DFT results

Al3YN4 in Cm, point defect Ti_Al, an ordered alloy, on the 2a site with 4 N neighbours at a mean 1.95 Å by DFT (r2SCAN) (remark: this charge state isn't settled) => nearest-neighbour distance dNN of Ti (neighbour: N), charge 0 1.96 Å, distance of the Ti atom from the lattice site, charge 0 0.11 Å
Al7BN8 in Cm, point defect Ti_Al, an ordered alloy, on the 4b site with 4 N neighbours at a mean 1.90 Å by DFT (r2SCAN) (remark: this charge state isn't settled) => nearest-neighbour distance dNN of Ti (neighbour: N), charge -1 1.98 Å, distance of the Ti atom from the lattice site, charge -1 0.19 Å